Computed values

Task: estimate the r2SCAN+U result for KNi2O4 (P21/m).
Answer: E_f -1.2 eV/atom